Calculated properties

Within LAK on r2SCAN geometries, an O atom (bonded to 2 In and 1 Ga; 3.36 Å from the defect) at interstitial H (charge +1; as a hydroxyl; nearest metals Ga at 2.2 Å, Ga at 2.5 Å, Ga at 2.7 Å, In at 2.8 Å and Ga at 3.3 Å) in amorphous In-Ga-Zn oxide (In:Ga:Zn = 2:2:1) (remark: such values missed their lab check; a learned potential made the glass) is found to have a ¹⁷O quadrupolar coupling constant C_Q of 5.07 MHz.

The etch step (*Ge)(*Si)(*SiH)SiF + HF(g) + H2O(g) → (*Ge)(*Si)SiF2 + *SiH2 + H2O(g) (HF breaking the Si-Si dimer bond, with H2O as the proton's relay; Ge in place of one of the site's Si neighbours) on Si(100)-(2×1), with one H on each dimer atom (1.18 nm² cell) was studied in r2SCAN+rVV10 (remark: not checked against measurements), where its ΔEco-ads of the two molecules prior to reaction (negative means binding) equals -0.83 eV, its net reaction energy including product desorption, relative to the separated reactants equals -1.59 eV, its ΔE_rxn (separated reactants → adsorbed products, before desorption) equals -1.82 eV and its desorption energy of the gaseous reaction product equals 0.23 eV.

The removal of one surface atom as H2O(g) on surface obtained by adsorbing 12.0 HBr per nm² on bare a-InGaZnO4 (1.16 nm² surface cell) was studied in r2SCAN+rVV10 (remark: not checked against measurements; a rebuilt layer, which a real surface needn't reach; an upper bound; one patch of a glass that a learned potential made), where its removal energy at the easiest site found, with any ligands taken from the surface equals 0.93 eV.

Within ωB97M-V//ωB97X-D3(BJ), the gas-phase dissociation SiF3(OSiMe3)⁻ → SiF3 + OSiMe3⁻ (remark: not checked against measurements; the ion is at best metastable; a dipole-bound anion wouldn't show in this basis) is found to have a reaction energy for dissociation at 0 K of 2.72 eV.

Within rev-vdW-DF2, surface decomposition of CH3N* to CH2N* + H* on the Si termination of NbSi2(10-12) (remark: not checked against measurements; the surface itself rearranges) is found to have a ΔE_rxn (species adsorbed separately) of 0.22 eV.

Nb2LaRb2O7 (Cmcm) (crystal structure from r²SCAN, lattice constants ordered c < b < a) was studied in PBEsol + Boltzmann transport with a constant mean free path (remark: not checked against measurements), where its transverse Lorentz-force magnetoresistance Δρ/ρ (mean over three axes, B × MFP = 100 T nm) equals 0.54 %, its transverse Lorentz-force magnetoresistance Δρ/ρ (mean over three axes, B × MFP = 1000 T nm) equals 31 %, its orbital magnetoresistance with field parallel to current (average of three axes, B times mean free path = 100 T nm) equals 0.88 % and its orbital magnetoresistance with field parallel to current (average of three axes, B times mean free path = 1000 T nm) equals 25 %.

the reaction of adsorbed Cp with adsorbed atomic O to form adsorbed cyclo[CCHCHCHCH] and adsorbed OH on Ir(211) was studied in r2SCAN+rVV10//rev-vdW-DF2 (remark: the same calculation in rev-vdW-DF2 missed its lab check), where its energy barrier measured from the isolated adsorbed reactants equals 1.81 eV.

a free-standing (100) film of 6 cation layers cut from brookite (Pbca) TiO2 (indexed on a 9.2 × 5.4 × 5.1 Å cell, with 1 HCl taken up on each face per 28 Å² cell) was studied in one-shot HSE06 on r2SCAN+rVV10 orbitals and geometries (remark: not checked against measurements; sensitive to the arrangement of H), where its IE shift vs. bare film (from bulk Ev, avg. of both faces) equals 0.47 eV.

Within HSE06, Be on C's site in 4H-SiC (P63mc) (on the quasi-cubic site of C, net spin 1 μB at charge +3 and 0 μB at charge +2) (remark: it has rearranged away from the named sites) is found to have a mass-weighted atomic displacement between the relaxed +3 and +2 charge states of 1.91 amu^½ Å and a maximum ionic displacement between the +3 and +2 charge states of 0.23 Å.

Within B3LYP-D4/C-PCM with 12 explicit outer waters, [Ce(OH)2(H2O)5]⁺ in aqueous solution (capped trigonal prismatic, doublet) is found to have a ⟨r(Ce–OOH)⟩ of 2.346 Å, an average Ce–Ow bond distance of 2.632 Å, a mean number of H-bonds donated by the solute to the outer waters of 10 and a mean number of hydrogen bonds donated to the solute by outer-shell water molecules of 7.

single Zn atom on free-standing ML 1T-ZrS2 with a top-bottom S vacancy pair at the shortest possible separation (adsorption minimum, periodically repeated 46-atom sheet) was studied in HSE06+rVV10 on r2SCAN+rVV10 geometries, where its energy of the highest occupied state referenced to the atom-side vacuum level equals -5.14 eV and its LUMO level, with the atom-side vacuum level as zero equals -4.80 eV.

S on O's site in YAG (Y3Al5O12) (Ia-3d) was studied in DD-RSH-CAM, where its nearest-neighbour S–O distance, charge state +6 equals 1.50 Å, its off-center displacement of S (charge state +6) equals 1.54 Å, its nearest-neighbour S–O distance, charge state +4 equals 1.57 Å, its off-center displacement of S (charge state +4) equals 1.24 Å, its nearest-neighbour S–O distance, charge state +2 equals 1.66 Å and its off-center displacement of S (charge state +2) equals 0.71 Å.